BeGeN2 (space group I-42d), -0.8% biaxial strain in the (100) plane
functional: PET-MAD-S 1.6 (machine-learned potential)
ΔE vs. the undeformed cell: 1.275 meV atom⁻¹
avg. in-plane stress (+ = tension): -2.888 GPa

AuCuBr6 (space group R-3)
functional: DFT-HSE06
conduction-band effective mass: 0.55 mₑ

La4SnP (space group P4/mmm)
functional: PET-MAD-S 1.6 (machine-learned potential)
remark: without LO-TO splitting
highest Γ-point phonon frequency: 257 1/cm

K3AlP2 (space group Ibam), +2.4% biaxial strain in the (001) plane, other dimensions held
functional: DFT-PBEsol
remark: doubtful
static relative permittivity: 12